| compound | space group | case | theory | remark | result |
|---|---|---|---|---|---|
| Pd3PtGe2Si2 | Pm, monoclinic | - | PET-MAD-S 1.6 (machine-learned potential) | - | polycrystalline shear modulus in the Voigt-Reuss-Hill approximation 60.66 GPa; E_Hill 159.1 GPa; highest zone-center phonon frequency of the computed cell 339.4 1/cm; mixing enthalpy with respect to Pmc21 Pt2GeSi and Pmc21 Pd2GeSi -15.85 meV per atom |
| WMoSi4 | P4/mmm, tetragonal | (110) face, thickness t = 6.8 Å | PBEsol | - | work function 4.3 eV |
| AuAlAsBr | Cc, monoclinic | (010) face, thickness t = 18.2 Å | PBE | - | theoretical direct band gap 1.695 eV |
| Pt4Bi7Sb | R3, rhombohedral | - | r2SCAN | - | average DOS within approximately ±0.4 eV of the Fermi level 0.309 states/eV per atom; mixing enthalpy with respect to Pa-3 PtBi2 and Pa-3 PtSb2 5.411 meV per atom |
| P2S3 (diphosphorus trisulfide) | P-1, triclinic | nanosheet, layer count 1 | PBE0@PBE | - | ionization potential 6.6 eV |
| HfNb3C4 | R-3m | neutral C vacancy (next to 6 Nb), 32-atom cell, from the pure elements | PBEsol | - | defect formation energy 0.2 eV |
| B2 YRh | Pm-3m | (110) surface, 4.8 Å film | PET-MAD-S 1.6 (machine-learned potential) | - | surface energy per unit area 1.3 J/m2 |
| Ba3AlAs3 | Cmce | neutral Li interstitial, 28-atom cell, from the pure elements | PBEsol+D3 | doubtful: it includes the strain energy of another functional's geometry | defect formation energy 0.3 eV |